DFT results

Crystal; Symmetry; Functional; Result
rhombohedral VRb3TeSe3; R3m, No. 160; r²SCAN+rVV10; cell volume per atom 35.0 Å^3/atom
triclinic Ba2Te3; P-1, No. 2; r²SCAN+rVV10; "electron effective mass for density of states calculations 1.2 m_0; effective density of states in the conduction band at 300 K 3.5e+19 cm⁻³; energy distance from the lowest conduction band to the next 1.35 eV; effective hole mass 0.77 m_0; density of states effective mass of holes 1.4 m_0; effective DOS Nv (T = 300 K) 4.3e+19 cm⁻³"